Calculated properties

formula & symmetry & theory & result \\
\hline
Mg2TaN3 & C2/m & HSE06 & electronic permittivity 6.83; refractive index 2.61; birefringence 0.319; reflectance below the gap 0.199; electronic polarisability 9.83 Å³ per formula unit \\
GaH$_{2}$(BH$_{4}$) (gallaborane) & C2/c & r2SCAN and r2SCAN+rVV10 & electronic permittivity 2.94; refractive index 1.72; birefringence 0.136; reflectance below the gap 0.069; electronic polarisability 7.32 Å³ per formula unit; highest polar longitudinal frequency 2531 cm-1 \\
Sc$_{2}$Se$_{2}$S & Immm & r²SCAN & electronic permittivity 8.37; ionic permittivity 12.5; refractive index 2.89; birefringence 0.253; reflectance below the gap 0.236; electronic polarisability 19.7 Å³ per formula unit \\
SrRhTeO6 & P312 & HSE06 & electronic permittivity 4.10; refractive index 2.03; birefringence 0.414; reflectance below the gap 0.115; electronic polarisability 15.4 Å³ per formula unit \\
Ba$_{4}$AsPO & Cmcm & HSE06 & electronic permittivity 7.11; refractive index 2.67; birefringence 0.081; reflectance below the gap 0.206; electronic polarisability 35.8 Å³ per formula unit \\
Cd$_{2}$P$_{3}$Cl & C2/c & HSE06 & electronic permittivity 7.11; refractive index 2.67; birefringence 0.226; reflectance below the gap 0.207; electronic polarisability 21.7 Å³ per formula unit \\
Tl$_{2}$Zr$_{3}$OF$_{12}$ & R$\bar{3}$m & r²SCAN & electronic permittivity 2.96; ionic permittivity 12.6; refractive index 1.72; birefringence 0.003; reflectance below the gap 0.070; electronic polarisability 24.3 Å³ per formula unit \\
ZnNi$_{4}$O$_{8}$ & R$\bar{3}$m & HSE06 & electronic permittivity 6.77; refractive index 2.60; birefringence 1.006; reflectance below the gap 0.198; electronic polarisability 21.5 Å³ per formula unit \\
MnScO3 & P63cm & HSE06 & electronic permittivity 4.79; refractive index 2.19; birefringence 0.140; reflectance below the gap 0.139; electronic polarisability 7.33 Å³ per formula unit \\
Ag$_{2}$MnTi$_{2}$S$_{6}$ & P$\bar{3}$1m & r2SCAN+U and PBEsol+U & electronic permittivity 17.4; ionic permittivity 33.5; refractive index 4.17; birefringence 0.540; reflectance below the gap 0.376; electronic polarisability 43.4 Å³ per formula unit \\
TaO$_{2}$F (tantalum dioxyfluoride) & Cc & r²SCAN & electronic permittivity 3.96; ionic permittivity 39.9; refractive index 1.99; birefringence 0.353; reflectance below the gap 0.109; electronic polarisability 7.00 Å³ per formula unit \\
Ba$_{4}$TiSb$_{4}$ & P4$_{2}$/nmc & r2SCAN and r2SCAN+rVV10 & electronic permittivity 9.09; ionic permittivity 7.70; refractive index 3.01; birefringence 0.100; reflectance below the gap 0.252; electronic polarisability 63.0 Å³ per formula unit \\